| Compound | Symmetry | Case | Method | 300 K Seebeck coefficient when doped to 1e+18 carriers per cubic centimeter [μV/K] | 300 K Seebeck coefficient when doped to 1e+19 carriers per cubic centimeter [μV/K] | 300 K Seebeck coefficient when doped to 1e+20 carriers per cubic centimeter [μV/K] | 300 K Seebeck coefficient when doped to 1e+21 carriers per cubic centimeter [μV/K] |
|---|---|---|---|---|---|---|---|
| Li14P2O3N6 | P-3 | holes | r2SCAN+SOC | 791 | 593 | 395 | 199 |